Relaxed structures from a DFT study of the gas-phase addition RuOF4 + HI → Ru(OH)F4I

They can include metastable forms and fragments. Learned potentials proposed many of the starting structures.

A free molecule (4 F, 1 H, 1 I, 1 O and 1 Ru atoms, triplet), relaxed in ωB97X-D3(BJ):
8
pbc="F F F"
Ru 0.185 -0.106 -0.253
F 1.092 -1.619 0.244
F 1.726 0.607 -1.058
F -0.722 1.481 -0.562
F -0.426 -0.839 -1.8
I 1.383 1.15 1.898
O -1.244 -0.643 0.813
H -1.993 -0.031 0.719

A free molecule (4 F, 1 H, 1 I, 1 O and 1 Ru atoms, triplet), relaxed in ωB97X-D3(BJ):
8
pbc="F F F"
Ru 0.126 -0.05 0.066
F -0.665 -0.052 1.747
F -0.914 1.409 -0.397
F 1.228 -1.422 0.574
F 1.153 0.223 -1.457
I 1.962 1.743 1.26
O -1.077 -1.184 -0.711
H -1.814 -0.667 -1.082
